First-principles data

Calculations on Ni1 Sc1 Se3 Sr1 (space group Cmcm, No. 63) with r²SCAN yield a net moment of 0.00 μB per atom.
With r2SCAN+U, we obtain for Na5Ce3O8 (space group R-3m) a site moments (Ce) of 0.33 μB.
Calculations on Mn1 Pt3 Zn2 (space group P4/mmm, No. 123) with r²SCAN yield a resistivity times mean free path along worst axis of 21.1 ×10⁻¹⁶ Ω m².
With r²SCAN, we obtain for K1 Na1 O4 Se1 (space group I4̄, No. 82) an electron density of states mass of 0.62 m_e, an effective density of conduction states at 300 K of 1.2e+19 per cm³, a distance to the next conduction band of 3.23 eV and a distance to the next valence band of 0.00 eV.
Calculations on Sc3MgRu (space group Pmma) with r²SCAN yield a density of 4.03 g/cm³.
With r²SCAN, we obtain for Ca1 Ga1 Ge1 Rh3 (space group P6̄m2, No. 187) a resistivity times mean free path along worst axis of 31.1 ×10⁻¹⁶ Ω m².
With r²SCAN, we obtain for Gd1 In1 Pd1 (space group P6̄2m, No. 189) (remark: metallic, and in good metals electrons carry most of the heat) a bulk over shear modulus of 2.81, a longitudinal sound speed of 3.80 km/s, a transverse sound speed of 1.87 km/s, a mean sound speed of 2.10 km/s, a Debye temperature of 222 K and a minimum lattice thermal conductivity of 0.53 W/(m K).
Calculations on Cu3 Ir1 Mg4 (space group P4/mmm, No. 123) with r²SCAN yield an energy of formation of -0.15 eV per atom.
Calculations on Cu1 Ga3 Sr4 (space group Pmm2, No. 25) with r²SCAN yield a permittivity at 633 nm (ε1) of -3.6 and a permittivity at 633 nm (ε2) of 10.
With r²SCAN, we obtain for Mn3 Si2 V3 (space group R32, No. 155) a reflectance (450 nm) of 58 %, a reflectance (550 nm) of 60 %, a reflectance (633 nm) of 58 % and a reflectance (650 nm) of 58 %.
Calculations on PdSn3 (space group Cmcm) with r²SCAN yield a unscreened plasma energy of free electrons of 6.57 eV, a least unscreened plasma energy over polarisations of 6.29 eV, a lowest plasmon of 13.73 eV, a plasmonic quality −ε1/ε2 at 633 nm of 0.78, a sunlight absorbed by an opaque piece of 24 % and a daylight through a 10 nm film of 16 %.
With r²SCAN, we obtain for Hg1 Li3 (space group Fm3̄m, No. 225) a unscreened plasma energy of free electrons of 6.80 eV, a lowest plasmon of 5.07 eV, a plasmonic quality −ε1/ε2 at 633 nm of 4.5, a sunlight absorbed by an opaque piece of 14 %, a daylight through a 10 nm film of 57 % and a mean interband ε2 from 800 to 2500 nm of 27.
Calculations on Sc2InAl (space group Pmmm) with r²SCAN yield a plasma frequency of 3.32 eV, a rms Fermi velocity of 4.12 ×10⁵ m/s, a resistivity times mean free path of 20.3 ×10⁻¹⁶ Ω m², a lowest plasma frequency of 2.67 eV, a highest plasma frequency of 3.71 eV and a resistivity times mean free path along best axis of 17.5 ×10⁻¹⁶ Ω m².
With r²SCAN, we obtain for As4 Ga2 Mg1 Sr2 (space group C2/m, No. 12) a nearest neighbours (Ga–As) of 2.39 Å, a nearest neighbours (Mg–As) of 2.77 Å and a nearest neighbours (Sr–As) of 3.23 Å.
With r²SCAN, we obtain for In1 Se3 V1 (space group P2₁/m, No. 11) an electron density of states mass of 0.88 m_e, an effective density of conduction states at 300 K of 2.1e+19 per cm³, a distance to the next conduction band of its spin of 0.37 eV, a hole mass of 4.2 m_e, a hole density of states mass of 3.7 m_e and an effective density of valence states at 300 K of 1.8e+20 per cm³.
With r²SCAN, we obtain for Cu2 Ga2 Ni1 Pd1 Zr2 (space group P4̄m2, No. 115) a volume of 15.0 Å³ per atom.
Calculations on C32H36Br2N4 (space group P-1) with r2SCAN+rVV10 shifted to the HSE06 gap yield a refractive index at 589 nm (at 23° from c) of 1.56, a refractive index at 589 nm (at 35° from a) of 1.52 and a refractive index at 589 nm (at 28° from b) of 2.43.
With r2SCAN+rVV10, we obtain for Ba1 La4 Se5 (space group C2/m, No. 12) a mean Bader charge (Ba) of 1.27 e, a mean Bader charge (La) of 1.57 e and a mean Bader charge (Se) of -1.51 e.
With r²SCAN, we obtain for CsCl-type GdCu an electrons per atom (filled shells, Gd 5d) of 2.3, a band centre from the Fermi level (filled shells, Gd 5d) of -2.02 eV, an electrons per atom (filled shells, Gd 4f) of 7.0, a band centre from the Fermi level (filled shells, Gd 4f) of -5.46 eV, an electrons per atom (filled shells, Cu 3d) of 9.7 and a band centre from the Fermi level (filled shells, Cu 3d) of -3.10 eV.
Calculations on La12 Mg1 Si5 (space group Immm, No. 71) with r²SCAN yield a volume of 31.2 Å³ per atom.
With r²SCAN, we obtain for In2 La1 Pd1 (space group Cmcm, No. 63) a unscreened plasma energy of free electrons of 3.28 eV, a least unscreened plasma energy over polarisations of 3.12 eV, a lowest plasmon of 12.06 eV, a plasmonic quality −ε1/ε2 at 633 nm of 0.07, a sunlight absorbed by an opaque piece of 43 % and a daylight through a 10 nm film of 23 %.
With r²SCAN, we obtain for Ag2 Sr1 Zn5 (space group Immm, No. 71) an energy of formation of -0.11 eV per atom.
With r²SCAN, we obtain for Ca1 Cu1 S2 Te1 Y1 (space group Cmcm, No. 63) a mean electron mass of 0.76 electron masses.
With r2SCAN+rVV10, we obtain for As2 Ba1 Ge1 (space group I4̄2d, No. 122) a computed band gap of 0.29 eV.